DFT results

bare θ-TaN(0001), ending in Ta, surface Ta atom (bonded to H and 3 N, and to O of the adsorbate; level with the adsorbate-free surface's top heavy atom; one of 2 alike) beside reacted EtOH (split into C2H5O (on Ta) and H (on Ta)), adsorption density 1.12 nm⁻² / r²SCAN+rVV10 (remark: the surface is metastable, as it has a lower form; other products may be lower) / Ta–H bond length 2.06 angstrom / length of the shortest tantalum–nitrogen bond 2.23 angstrom / largest bond length d(Ta–N) 2.25 angstrom / d(Ta–O_ads) 2.26 angstrom